2H-tungsten(IV) selenide, arsenic atom occupying a selenium lattice site, 1 out of 16 | PBE (remark: doubtful: it includes the strain energy of another functional's geometry) | substitution energy E_sub: 1.51 eV
rhombohedral ordered Sc0.5Ga0.5N (R-3m), (10-10)-oriented surface, d_slab = 3.6 Å | PBE | γ_surf: 1.54 J/m²